triclinic Ca4AsP11 (space group #1), (100)-plane biaxial strain: -2%; DFT-PBEsol; volume per atom: 20.5 Å^3/atom
orthorhombic SiPb (space group #45); HSE12s; mean density of states in a window of roughly ±0.2 eV centred on E_F: 0.223 states/eV per atom